DFT results

According to HSE06 without spin-orbit coupling, at 300 K, chalcopyrite CuGaS<sub>2</sub> [I-42d, tetragonal] (carriers: holes) has a valence-band DOS mass m<sub>d</sub>* (HSE06 without SOC) of 0.84 m0.